Simulation summary

optB88-vdW//r2SCAN+rVV10 run on bare W(110), reaction HfI4 → HfI3* + I* at a full inhibitor layer of ethanol (bound by EtOH → C2H5O* + ½ H2; 6.7 per nm²), less one molecule per cell,, 1.48 nm² cell (remark: not checked against measurements; a lower path may exist; from a constrained structure, not a true saddle; the inhibitors move aside, over an unknown barrier; the reference layer relaxed to a lower form; the top may be a constrained point on the way into the layer) finished: transition-state level, with the zero of energy at the separated reactants = 0.09 eV, inhibitor-induced shift in transition-state energy (inhibited minus uninhibited surface, each at its best site) = 4.56 eV
hybrid DFT (HSE06) run on gallium nitride (GaN), antisite nitrogen on the gallium sublattice, charge +1, spin 1/2, about C3v symmetry, nucleus: Ga with 4 N at 1.93 to 1.94 Å, 4.9 Å from the atom with the most spin (remark: rough, as it's sensitive to the k-mesh; the isotropic part lacks core polarization) finished: ⁶⁹Ga isotropic hyperfine coupling = 6.62 MHz, ⁶⁹Ga anisotropic hyperfine parameter b (A∥ = a + 2b) = 0.66 MHz
rev-vdW-DF2 run on flake-C10 adsorbed on Ru(0001), flake-C10: two fused rings of six bare carbon atoms finished: adsorbate net charge from Bader charge analysis = -2.03 e, adsorption-induced work function change at a coverage of one adsorbate per 1.59 nm² = 0.01 eV, largest harmonic frequency of the adsorbed species = 1272 1/cm
r2SCAN+SOC run on Laves phase RbBi₂, DFT-r2SCAN optimised crystal structure (remark: without dispersion, so weakly bound layers or chains may lie too far apart) finished: areal ballistic conductance for transport normal to the (001) plane = 0.345 ×10¹⁵ S/m², areal ballistic conductance for transport normal to the (110) plane = 0.350 ×10¹⁵ S/m², areal ballistic conductance for transport normal to the (111) plane = 0.328 ×10¹⁵ S/m²